| Formula | System | Theory | Remark | Result |
|---|---|---|---|---|
| amorphous indium gallium oxide with an atomic In:Ga ratio of 1:2 | O atom (bonded to 1 In and 2 Ga; 2.93 Å from the defect) at an O vacancy (charge +2; the missing O was bonded to 1 In and 2 Ga; nearest metals In at 2.4 Å, Ga at 2.5 Å, Ga at 2.6 Å, Ga at 2.8 Å and Ga at 3.2 Å) | DFT-r2SCAN | such values missed their lab check; a learned potential made the glass; includes a lasting rearrangement of the glass | quadrupole coupling C_Q of ¹⁷O 5.26 MHz; field-gradient asymmetry η 0.18 |
| amorphous indium gallium oxide with an atomic In:Ga ratio of 3:1 | O atom (bonded to 3 In; 1.79 Å from the defect) at interstitial H (charge -1; as a hydroxyl; nearest metals In at 2.5 Å, In at 2.6 Å, In at 2.8 Å, In at 3.0 Å and In at 3.3 Å) | HSE06 on r2SCAN geometries | such values missed their lab check; a learned potential made the glass; it may ionize in a larger cell; metals trap two of the electrons, and in HSE06 such forms are almost never as stable as charge +1; the sign means little, as η is near 1 | quadrupole coupling C_Q of ¹⁷O -3.59 MHz |
| amorphous indium gallium oxide with an atomic In:Ga ratio of 2:1 | O atom (bonded to 3 In; 2.92 Å from the defect) at interstitial H (charge -1; as H on metal; nearest metals Ga at 1.6 Å, In at 2.3 Å, In at 2.9 Å, In at 3.5 Å and In at 3.6 Å) | HSE06 on r2SCAN geometries | such values missed their lab check; a learned potential made the glass; usually not the lowest form at this charge; includes a lasting rearrangement of the glass | quadrupole coupling C_Q of ¹⁷O 4.38 MHz |
| amorphous Ga-Zn oxide (Ga:Zn = 1:5) | O atom (bonded to 2 Ga and 1 Zn; 2.99 Å from the defect) at interstitial H (charge -1; as a hydroxyl; nearest metals Zn at 2.5 Å, Zn at 2.5 Å, Zn at 3.3 Å, Zn at 3.4 Å and Zn at 3.6 Å) | HSE06 on r2SCAN geometries | such values missed their lab check; a learned potential made the glass; it may ionize in a larger cell; metals trap two of the electrons, and in HSE06 such forms are almost never as stable as charge +1 | quadrupole coupling C_Q of ¹⁷O 5.85 MHz |
| amorphous In-Ga-Zn oxide (In:Ga:Zn = 1:1:2) | O atom (bonded to 1 In, 1 Ga and 1 Zn; 3.13 Å from the defect) at an O vacancy (charge 0; the missing O was bonded to 1 Ga and 3 Zn; nearest metals Ga at 1.4 Å, Zn at 1.7 Å, Zn at 1.7 Å, Zn at 2.3 Å and Zn at 3.3 Å) | LAK on r2SCAN geometries | such values missed their lab check; a learned potential made the glass | quadrupole coupling C_Q of ¹⁷O 3.72 MHz |
| amorphous multicomponent oxide with In, Ga and Zn cations in a mole ratio of 2:3:1 | O atom (bonded to 1 In, 1 Ga and 1 Zn; 3.40 Å from the defect) at an O vacancy holding one H (charge +1; as H on metal; the missing O was bonded to 2 In and 2 Ga; nearest metals Ga at 1.9 Å, In at 2.3 Å, Ga at 2.5 Å, In at 2.8 Å and Ga at 3.6 Å) | HSE06 on r2SCAN geometries | such values missed their lab check; a learned potential made the glass | quadrupole coupling C_Q of ¹⁷O 4.86 MHz |
| amorphous multicomponent oxide with In, Ga and Zn cations in a mole ratio of 3:1:1 | O atom (bonded to 3 In and 1 Zn at 2.02 to 2.35 Å), defect-free, quenched sample 6 | DFT-r2SCAN | such values missed their lab check; a learned potential made the glass | quadrupole coupling C_Q of ¹⁷O 1.76 MHz; field-gradient asymmetry η 0.85 |
| amorphous Ga-Zn oxide (Ga:Zn = 2:1) | O atom (bonded to 2 Ga and 1 Zn; 3.57 Å from the defect) at interstitial H (charge -1; as a hydroxyl; nearest metals Ga at 2.5 Å, Ga at 2.5 Å, Ga at 2.6 Å, Ga at 3.0 Å and Ga at 3.1 Å) | HSE06 on r2SCAN geometries | such values missed their lab check; a learned potential made the glass; metals trap two of the electrons; includes a lasting rearrangement of the glass | quadrupole coupling C_Q of ¹⁷O 5.57 MHz |
| amorphous Ga-Zn oxide (Ga:Zn = 1:1) | O atom (bonded to 3 Ga and 1 Zn; 3.53 Å from the defect) at interstitial H (charge -1; as a hydroxyl; nearest metals Zn at 2.4 Å, Zn at 2.4 Å, Zn at 2.5 Å, Zn at 2.6 Å and Ga at 2.7 Å) | LAK on r2SCAN geometries | such values missed their lab check; a learned potential made the glass; metals trap two of the electrons; includes a lasting rearrangement of the glass | quadrupole coupling C_Q of ¹⁷O 2.24 MHz |
| amorphous indium zinc oxide with an atomic In:Zn ratio of 5:1 | O atom (bonded to 3 In and 1 Zn at 2.15 to 2.22 Å), defect-free, quenched sample 6 | DFT-r2SCAN | such values missed their lab check; a learned potential made the glass | quadrupole coupling C_Q of ¹⁷O 0.97 MHz; field-gradient asymmetry η 0.82 |
| amorphous In-Ga-Zn oxide (In:Ga:Zn = 5:1:3) | O atom (bonded to 2 In and 2 Zn; 3.21 Å from the defect) at interstitial H (charge -1; as a hydroxyl; nearest metals Zn at 2.3 Å, Zn at 2.4 Å, In at 2.5 Å, Zn at 2.7 Å and Ga at 2.8 Å) | HSE06 on r2SCAN geometries | such values missed their lab check; a learned potential made the glass; the structure isn't a minimum in HSE06; it may ionize in a larger cell; metals trap two of the electrons, and in HSE06 such forms are almost never as stable as charge +1; includes a lasting rearrangement of the glass | quadrupole coupling C_Q of ¹⁷O -1.08 MHz |
| reduced-density amorphous InGaZnO₄ (ρ = 5.53 g cm⁻³) | O atom (bonded to 2 Ga and 1 Zn; 2.40 Å from the defect) at an O vacancy with one H 2.7 Å away (charge -1; as H on metal; the missing O was bonded to 1 Ga and 2 Zn; the metals nearest to the vacant site are Ga at 1.4 Å, Zn at 1.8 Å, Ga at 2.9 Å, Zn at 3.4 Å and Ga at 3.7 Å) | HSE06 on r2SCAN geometries | such values missed their lab check; a learned potential made the glass; metals trap two of the electrons, and in HSE06 such forms are almost never as stable as charge +1 | quadrupole coupling C_Q of ¹⁷O 4.40 MHz |
| amorphous In-Ga-Zn oxide (In:Ga:Zn = 1:4:1) | O atom (bonded to 2 In and 2 Zn at 1.96 to 2.26 Å), defect-free, quenched sample 8 | HSE06 on r2SCAN geometries | such values missed their lab check; a learned potential made the glass; the sign means little, as η is near 1 | quadrupole coupling C_Q of ¹⁷O 2.03 MHz |
| amorphous In-Zn oxide (In:Zn = 1:5) | O atom (bonded to 4 Zn; 3.63 Å from the defect) at an O vacancy (charge +2; the missing O was bonded to 4 Zn; nearest metals Zn at 2.0 Å, Zn at 2.1 Å, Zn at 2.3 Å, Zn at 2.5 Å and Zn at 3.3 Å) | HSE06 on r2SCAN geometries | such values missed their lab check; a learned potential made the glass; includes a lasting rearrangement of the glass | quadrupole coupling C_Q of ¹⁷O -2.68 MHz |
| amorphous In-Zn oxide (In:Zn = 2:1) | O atom (bonded to 3 In at 2.04 to 2.09 Å) (the higher in coupling of 2 such), defect-free, quenched sample 3 | HSE06 on r2SCAN geometries | such values missed their lab check; a learned potential made the glass | quadrupole coupling C_Q of ¹⁷O 6.56 MHz |
| Ga₂O₃ with an amorphous structure | O atom (bonded to 3 Ga; 3.95 Å from the defect) at an O vacancy holding one H (charge +1; as H on metal; the missing O was bonded to 3 Ga; nearest metals Ga at 1.9 Å, Ga at 2.1 Å, Ga at 2.1 Å, Ga at 3.0 Å and Ga at 3.2 Å) | DFT-r2SCAN | such values missed their lab check; a learned potential made the glass | quadrupole coupling C_Q of ¹⁷O 4.47 MHz; field-gradient asymmetry η 0.59 |
| amorphous gallium zinc oxide with an atomic Ga:Zn ratio of 5:1 | O atom (bonded to 3 Ga at 1.87 to 1.89 Å), defect-free, quenched sample 7 | DFT-r2SCAN | such values missed their lab check; a learned potential made the glass | quadrupole coupling C_Q of ¹⁷O 5.86 MHz; field-gradient asymmetry η 0.18 |
| amorphous In-Ga oxide (In:Ga = 1:5) | O atom (bonded to 2 In and 1 Ga; 2.74 Å from the defect) at interstitial H (charge +1; as a hydroxyl; nearest metals Ga at 2.4 Å, Ga at 2.5 Å, Ga at 2.7 Å, Ga at 2.7 Å and In at 3.5 Å) | LAK on r2SCAN geometries | such values missed their lab check; a learned potential made the glass; includes a lasting rearrangement of the glass | quadrupole coupling C_Q of ¹⁷O 4.92 MHz |
| In₂O₃ with an amorphous structure | O atom (bonded to 3 In at 2.09 to 2.17 Å), defect-free, quenched sample 5 | DFT-r2SCAN | such values missed their lab check; a learned potential made the glass | quadrupole coupling C_Q of ¹⁷O 4.01 MHz; field-gradient asymmetry η 0.53 |
| amorphous In-Ga-Zn oxide (In:Ga:Zn = 2:1:3) | O atom (bonded to 2 In, 1 Ga and 2 Zn at 1.89 to 2.50 Å), defect-free, quenched sample 5 | DFT-r2SCAN | such values missed their lab check; a learned potential made the glass | quadrupole coupling C_Q of ¹⁷O 0.90 MHz; field-gradient asymmetry η 0.89 |
| amorphous multicomponent oxide with In, Ga and Zn cations in a mole ratio of 10:1:1 | O atom (bonded to 4 In; 2.84 Å from the defect) at an O vacancy with one H 3.1 Å away (charge -1; as H on metal; the missing O was bonded to 4 In; the metals nearest to the vacant site are In at 1.7 Å, In at 1.9 Å, In at 2.2 Å, In at 3.1 Å and In at 3.7 Å) | LAK on r2SCAN geometries | such values missed their lab check; a learned potential made the glass; it may ionize in a larger cell; metals trap two of the electrons, and in HSE06 such forms are almost never as stable as charge +1 | quadrupole coupling C_Q of ¹⁷O -1.26 MHz |
| amorphous In-Ga-Zn oxide (In:Ga:Zn = 5:1:6) | O atom (bonded to 1 In and 2 Zn; to 2 In and 2 Zn without the defect; 3.75 Å from the defect) at interstitial H (charge -1; as a hydroxyl; nearest metals Zn at 2.4 Å, Zn at 2.4 Å, In at 2.6 Å, In at 2.7 Å and Ga at 3.1 Å) | DFT-r2SCAN | such values missed their lab check; a learned potential made the glass; it may ionize in a larger cell; metals trap two of the electrons, and in HSE06 such forms are almost never as stable as charge +1 | quadrupole coupling C_Q of ¹⁷O 4.40 MHz; field-gradient asymmetry η 0.45 |
| amorphous multicomponent oxide with In, Ga and Zn cations in a mole ratio of 3:2:1 | O atom (bonded to 1 In, 1 Ga and 1 Zn; 3.91 Å from the defect) at interstitial H (charge -1; as a hydroxyl; nearest metals Ga at 2.5 Å, In at 2.6 Å, Zn at 2.6 Å, Zn at 3.0 Å and In at 3.1 Å) | LAK on r2SCAN geometries | such values missed their lab check; a learned potential made the glass; it may ionize in a larger cell; metals trap two of the electrons, and in HSE06 such forms are almost never as stable as charge +1; includes a lasting rearrangement of the glass | quadrupole coupling C_Q of ¹⁷O 4.84 MHz |
| amorphous multicomponent oxide with In, Ga and Zn cations in a mole ratio of 1:2:1 | O atom (bonded to 2 Ga and 1 Zn; 3.24 Å from the defect) at an O vacancy with one H 3.5 Å away (charge -1; as H on metal; the missing O was bonded to 1 In and 2 Ga; the metals nearest to the vacant site are In at 1.5 Å, Ga at 1.7 Å, In at 2.6 Å, Ga at 2.9 Å and Ga at 3.2 Å) | DFT-r2SCAN | such values missed their lab check; a learned potential made the glass; metals trap two of the electrons, and in HSE06 such forms are almost never as stable as charge +1 | quadrupole coupling C_Q of ¹⁷O 3.86 MHz; field-gradient asymmetry η 0.88 |